DFT-r2SCAN run on ordered Cs1.5K0.5PO3F [Pmn21, orthorhombic] finished: alloy formation enthalpy from the Pnma parent compounds K2PO3F and Cs2PO3F = 5.046 meV atom⁻¹